| compound | space group | case | method | remark | result |
|---|---|---|---|---|---|
| Pt8Ge | I4/mmm | (100) surface, 12.4 Å film | r2SCAN+SOC | doubtful: it includes the strain energy of another functional's geometry | surface energy γ 1.54 J/m2 |
| SrLaNi10 | Pmmm | Co substituting for Ni (site 3 of 5), 1 in 20 | DFT (PBEsol) | - | mean density of states in a window of roughly ±0.4 eV centred on EF 1.327 states/eV per atom; spin polarization near EF -37.17 %; total spin magnetic moment of the cell 7.96 μB; maximum spin magnetic moment on a single atom 1.496 μB |
| In3PSb2 | P-3m1 | - | HISS | doubtful | mean density of states in a window of roughly ±0.2 eV centred on EF 0.366 states/eV per atom |
| Pb2SSe(110) | I41/amd | film thickness 4.2 Å | HISS+SOC | - | ionisation energy 5.47 eV |
| IrBiTe(001) | P213 | film thickness 13.0 Å | hybrid DFT (HSE06) | - | calculated bandgap 0.60 eV |
| La2S2Po | P-3m1 | Sb substituting for Po, 1 in 6 | hybrid DFT (HSE06) | doubtful: a hybrid seldom loses a moment, so this one has probably kept a false state from its start | calculated widest DOS gap near the Fermi level EF 1.893 eV; calculated energy of the lowest unoccupied state relative to the highest occupied state 0.000 eV; total spin magnetic moment of the cell 0.000 μB; maximum spin magnetic moment on a single atom 0.000 μB |
| Zr3Ti2Ag(110) | P4/mmm | film thickness 8.7 Å | DFT (PBEsol) | - | surface energy γ 1.72 J/m2 |
| Ga8Te3Se5 | Cm | sheet, 1 layer | HISS | - | calculated bandgap 2.69 eV |
| SrMg2O3 | Immm | (100) surface, 8.3 Å film | DFT (r2SCAN) | - | CBM depth below vacuum 1.90 eV |
| Pt2Cu(001) | I4/mmm | film thickness 16.7 Å | hybrid DFT (HSE06) | - | calculated bandgap 0.00 eV |
| Pd5AuCu4 | Amm2 | - | DFT (PBEsol) | - | average volume per atom 13.5 Å³ per atom |
| Ca2Cu3O5 | Cmmm | - | hybrid DFT (HSE06) | - | calculated bandgap 0.00 eV |
| Ru3IrCo3 | P3m1 | Mn substituting for Ru (site 6 of 6), 5.56% Mn | DFT (PBEsol) | - | cell length a 2.635 angstrom; unit cell dimension c 28.59 angstrom; mean dopant-site bond length (CN = 12) 2.576 angstrom; relative change in mean atomic volume -0.593 % |
| Nb3MoCN2(100) | Immm | film thickness 6.5 Å | HISS | - | mean density of states in a window of roughly ±0.2 eV centred on EF 0.354 states/eV per atom |
| CaLaIr4As4 | P4/mmm | - | DFT (PBEsol) | - | average volume per atom 18.9 Å³ per atom |
| Sc3NbPd12 | P4/mmm | neutral Sc-on-Pd antisite (site 1 of 5), 32-atom cell | DFT (r2SCAN) | - | mean density of states in a window of roughly ±0.4 eV centred on EF 0.368 states/eV per atom |